Compound, Symmetry, Theory, Mean electron mass [m_e]
monoclinic C16H13ClN2O3, Cc, r2SCAN+rVV10, 3.10
Li2CaNpCl8, P-1, r2SCAN+rVV10, 14.00
rhombohedral CsPb(HF2)3, R-3, r2SCAN, 1.50
monoclinic RhAt3, C2/m, r2SCAN+rVV10, 0.70
Rb2SnO3, Cmcm, r2SCAN, 0.41
orthorhombic Fr3MnO4, Imm2, r2SCAN+U+rVV10, 11.00
triclinic Rb2Ag2ZrSeS3, P1, r2SCAN+rVV10, 0.43
monoclinic C8H3BrO4Zn, P2_1/c, r2SCAN+rVV10, 7.50